Simulation summary

compound; space group; system; observed; method; remark; result
Ag2CdSiS4; I-42m; (100) face, 8.3 Å film; -; HSE12; -; E_vac − E_CBM 5.20 eV
NbV2C; Cmcm; (010) face, 4.4 Å film; -; optB88-vdW; -; work function 3.99 eV
ordered Sr0.375Ca0.625; R-3m; neutral strontium vacancy defect (next to 3 Ca and 9 Sr), 32-atom cell, Ca-rich; -; r²SCAN; -; formation energy E_f 1.14 eV
Ti2N; P-31m; (10-11) face, 9.7 Å film; -; PBEsol; -; computed bandgap 0.00 eV
VW; Pm-3m; vanadium-site zirconium, 1 in 16; -; MGGAC; -; density of electronic states g(E) within roughly 0.4 eV on either side of the Fermi level 0.917 states/eV per atom
Au3Ag; Pmm2; neutral silver vacancy defect, 32-atom cell; -; PBEsol; -; "reflectivity at 589 nm 66.53 %; real refractive index (589 nm) 1.237; optical extinction coefficient at a wavelength of 589 nm 3.127; real refractive index (193 nm) 1.427; optical extinction coefficient at a wavelength of 193 nm 1.367"
KBiSSe; R3m; (11-20) face, 8.3 Å film; -; HSE12s; -; E_vac − E_CBM 2.30 eV
theta-Al2Cu; I4/mcm; copper-site magnesium, 6.25% Mg; -; HSEsol; doubtful: the k-mesh, or the interpolation on it, may be too coarse; density of electronic states g(E) within roughly 0.4 eV on either side of the Fermi level 0.286 states/eV per atom
Mg2TiSiN4; Pmn21; nitrogen-site phosphorus (site 1 of 3), 1 in 16; -; MACE-MPA-0 (machine-learned potential); -; ΔE_sub 3.14 eV
Ba2La2NiTe2O12; R-3; -; -; r²SCAN; -; highest spin moment of any atom 1.691 μ_B
Pt2Cu3; P4/mmm; -; -; SCAN; -; density of electronic states g(E) within roughly 0.4 eV on either side of the Fermi level 0.717 states/eV per atom
RbScTl2Cl6; R3; Zn substituting for Tl (site 1 of 2), 25% Zn; -; PBEsol; -; "computed width of the largest electronic gap close to EF 1.877 eV; computed E_LUMO − E_HOMO 0.020 eV"
BaCa; P4/nmm; (100) surface, 9.3 Å film; -; HISS; -; density of electronic states g(E) within roughly 0.2 eV on either side of the Fermi level 1.033 states/eV per atom
TiCo7Al8; Fd-3m; far pair; -; PBEsol; -; "density of electronic states g(E) within roughly 0.4 eV on either side of the Fermi level 0.636 states/eV per atom; spin polarization near the Fermi level 24.24 %; net magnetic moment of the simulation cell (spin only) 4.033 μ_B; highest spin moment of any atom 0.676 μ_B; defect pairing energy (negative when pairing is favourable) 0.450 eV"
Pd2Au3AgIn3; P-62m; -; -; r²SCAN; -; "lattice constant a 7.909 Å; c 3.009 Å"
ZrMn6Ge6; P6/mmm; germanium-site gallium (site 2 of 3), 16.7% Ga; -; PBEsol+DMFT; -; "largest persistent d-electron local moment in the paramagnet 1.691 μ_B; maximum equal-time d-shell moment 2.490 μ_B"
RbIn4I5; -; thin film exposing the (100) face, about 11 Å thick ({310} on the underlying cubic axes), with Li for the outermost In; -; HSEsol; -; computed bandgap 2.54 eV
TiNbMo5; Fmm2; (100) face, 7.9 Å film; -; HSE06; doubtful: it includes the strain energy of another functional's geometry; surface formation energy 3.23 J/m^2
Ti2AlO5; Cmcm; (001) face, 9.7 Å film; -; HSE06; doubtful: it includes the strain energy of another functional's geometry; surface formation energy 1.48 J/m^2
Zn2AlGa3Se8; R-3m; -; -; PBEsol; -; "VRH shear modulus G 29.51 GPa; E_VRH 77.80 GPa; E_mix (ref. ZnGa2Se4 and ZnAl2Se4, both Fd-3m) 0.632 meV atom⁻¹; Poisson's ratio (Hill) 0.318; longitudinal acoustic velocity (polycrystalline average) 4.478 km/s; polycrystalline transverse sound velocity 2.312 km/s"
Sn2GeSi9; P3m1; neutral tin vacancy defect (next to 3 Ge and 1 Si), 48-atom cell, from the pure elements; -; mBEEF; doubtful: it includes the strain energy of another functional's geometry; formation energy E_f 1.90 eV
CaCrP2O7; P-1; neutral Ca vacancy, 44-atom cell; -; r²SCAN; not the ground state; "net magnetic moment of the simulation cell (spin only) 14 μ_B; highest spin moment of any atom 3.205 μ_B"
PdSe6Cl2; P21/c; neutral selenium vacancy defect (site 3 of 3), 36-atom cell; -; r²SCAN+rVV10; -; "average nearest-neighbor outward relaxation at the defect site -0.528 Å; maximum host-atom displacement Δr_max 1.103 Å"
Pd8SbP2; C2/m; (100) face, 3.5 Å film; -; v2-sregTM; -; work function 4.66 eV
Y3IrPd2Al3; P31m; neutral yttrium-on-aluminum antisite, 27-atom cell; -; optB86b-vdW; -; density of electronic states g(E) within roughly 0.4 eV on either side of the Fermi level 0.702 states/eV per atom
La2Zn2Al3; P21/m; neutral aluminum vacancy defect (9-fold site), 28-atom cell, from the pure elements; -; PET-MAD-S 1.6 (machine-learned potential); -; formation energy E_f 1.35 eV
orthorhombic LuFeO3; Pnma; (100) surface, 11.0 Å film; -; PBEsol+DMFT; -; "largest persistent d-electron local moment in the paramagnet 4.660 μ_B; maximum equal-time d-shell moment 4.691 μ_B"
cubic SrFeO3; -; -; ordered moment 2.7 μB (perovskite, for Fe, 77 K, helical spin structure); r²SCAN; -; "density of electronic states g(E) within roughly 0.4 eV on either side of the Fermi level 0.165 states/eV per atom; spin polarization near the Fermi level 11.17 %; highest spin moment of any atom 3.291 μ_B"
alpha-cristobalite SiO2; -; -; SiO2 (quartz, P3121): band gap 9.0 eV (approximate); HSE06; -; "computed width of the largest electronic gap close to EF 7.506 eV; computed E_LUMO − E_HOMO 7.506 eV"
PdAu3; Pmm2; neutral Pd vacancy, 32-atom cell, Au-rich; -; MACE-MPA-0 (machine-learned potential); -; formation energy E_f 0.69 eV
Ba2Ir3O8; C2/m; -; -; MACE-MPA-0 (machine-learned potential); -; ΔHf -1.56 eV atom⁻¹
HfZr2S2TeSe3; Cm; -; -; HSE06+D3(BJ); -; computed bandgap 0.61 eV